Simulation summary

Task: estimate the PBEsol, with HSE06's band energies result for Mo2S4Se2W [Cmcm].
Answer: relative contribution of acoustic modes to the resistivity of holes, to the nearest 5% 55 %, hole momentum relaxation time 210 fs, mobility of holes along the most favourable axis, computed using full matrix elements 660 cm²/(V s), thermopower magnitude at a hole density of 10¹⁸ cm⁻³ from the same model 400 μV K⁻¹, hole density-of-states effective mass (HSE06 bands) 0.70 m₀ and μ(m*_DOS/m0)^(3/2) for holes 310 cm²/(V s)